Simulation summary

r2SCAN+D3(BJ) run on Hf3ZrSe12 (Cm) finished: mixing energy relative to HfSe3 and ZrSe3 in the P21/m structure = 0.044 meV/atom
HSE06 run on Al3Ir4Fe (P4/mmm, tetragonal), neutral iridium vacancy (V_{Ir}), 32-atom cell, from the pure elements (remark: doubtful: it includes the strain energy of another functional's geometry) finished: E_f = 1.53 eV
HSE06 run on Sr4Ba3O7 (Immm, orthorhombic), phosphorus atom occupying an oxygen lattice site (P_{O}) (site 4 of 4), 1 in 14 finished: computed largest E_g near the Fermi energy = 1.488 eV, computed energy separation between the highest filled and lowest empty states = 1.488 eV, net spin magnetization integrated over the cell = 1 Bohr magnetons, highest spin magnetic moment among all atomic sites = 0.636 Bohr magnetons
PBEsol run on Zn4Sc2MgCa (R-3m, rhombohedral), (10-10) surface, 4.1 Å film finished: computed energy gap = 0.00 eV
HSE06 run on Ga3NiLa4 (Pmm2, orthorhombic), neutral lanthanum vacancy (V_{La}) (17-fold site), 32-atom cell finished: density of states within about 0.4 eV of the Fermi energy = 0.731 states/eV per atom
r2SCAN run on AcNaTe2, (11-20) surface slab, about 9 Å thick ({110} on the underlying cubic axes) finished: EA = 2.61 eV
AM05 run on monoclinic FeAsO4 (P21/c), Ni substituting for Fe, 1 in 8 (remark: not the ground state; doubtful: it includes the strain energy of another functional's geometry) finished: substitution energy = 2.04 eV
SOGGA run on TaFr2OCl5 (I4mm, tetragonal), (100) surface, 3.5 Å film finished: computed energy gap = 2.79 eV
MS0 run on D019 Fe3Ge (P6_3/mmc, hexagonal), nickel atom occupying an iron lattice site (Ni_{Fe}), 8.33% Ni finished: density of states within about 0.4 eV of the Fermi energy = 0.573 states/eV per atom, spin polarization near E_F = -10.36 %, net spin magnetization integrated over the cell = 26.36 Bohr magnetons, highest spin magnetic moment among all atomic sites = 2.530 Bohr magnetons
r2SCAN run on Sc2In3GaN6 (P3m1), Ge substituting for In (site 1 of 3), 1 in 9 finished: substitution energy = 1.51 eV
HSE06 run on Al3InMg2O8 (C2/m, monoclinic), neutral oxygen vacancy (V_{O}) (next to 1 Al), 28-atom cell, from the pure elements (remark: doubtful: it includes the strain energy of another functional's geometry) finished: E_f = 5.39 eV
r2SCAN0 run on Zn4BeTe5 (R3m, rhombohedral), bismuth atom occupying a zinc lattice site (Bi_{Zn}) (site 3 of 4), 1 in 16 (remark: doubtful) finished: computed largest E_g near the Fermi energy = 0.847 eV, net spin magnetization integrated over the cell = 1 Bohr magnetons